When tetragonal NbGaSi in #141 (spin-orbit: if heavy) is calculated with phonons alone in r2SCAN, at 300 K, the intrinsic (phonon-limited) resistivity ρ at room temperature is 23.82 uOhm cm and the r2SCAN electron mean free path at room temperature, including any spin-orbit correction is 15.8 nm.
When rhombohedral Mg2RuIrO6 in #146 is calculated with DFT (r2SCAN), the mass density is 7.02 g/cm3, the energy relative to the most stable decomposition products is 86 meV per atom and the cohesion energy is 5.14 eV/atom.
We ran DFT (r2SCAN) on monoclinic SrPbLa2Ga2O8 in #4 and found that its magnetic moment per atom is 0.0 Bohr magnetons per atom.
We ran HSE06+D3 on monoclinic TeO2 in #15 and found that its computed band-gap energy is 3.9 eV. Measurements on TeO2 (P41212) find an optical gap of 3.5 eV.
When the (112) surface of CuAsTe in C2/c is calculated with r2SCAN+rVV10, the surface energy per unit area is 0.5 J/m2.
When tetragonal LaRhC in #131 (spin-orbit: if heavy) is calculated with DFT (r2SCAN), the 300 K resistivity of 8-nm-wide square nanowires from r2SCAN, corrected for spin-orbit interaction where applicable is 16.4 uOhm cm.
When kyanite-type Al2GeO5 in #2 is calculated with hybrid DFT (HSE06), the computed Eg (direct) is 6.16 eV, the mass density is 4.43 g/cm3 and the energy relative to the most stable decomposition products is -17 meV per atom.
When orthorhombic YbNiSi2 in #63 is calculated with DFT (r2SCAN), the shear modulus μ is 65 GPa and the elastic modulus (E) is 165 GPa.